1. silicon (001) (clean, 2x1 reconstruction), gain peak (mostly the antisymmetric stretch of H bonded to two Si) in the infrared difference spectrum (after less before, reacting groups only, field normal to the surface, 20 cm-1 line width) of the step Si2H6(g) → Si2H5* + H* (at the two atoms of one dimer (bare Si and bare Si)), cell area 2.4 nm²: r²SCAN+rVV10 (remark: not checked against measurements; this method's intensities are noisy on Si and Ge, and weak ones by twofold or more; the product may have lower forms) height-matched single-line IR intensity gained per simulation cell 110 km/mol